Simulation summary

r2SCAN gives Sr substituting for Ba in BaPt2In (P63/mmc) (1 in 8) (remark: doubtful) a density of states within about 0.4 eV of the Fermi level of 0.364 states/eV per atom.

r2SCAN gives neutral Nb_W in Ti-Nb-W-Al compound TiNbW2Al12 (Pmmm, no. 47) (32-atom host supercell) a density of states within about 0.4 eV of the Fermi level of 0.227 states/eV per atom.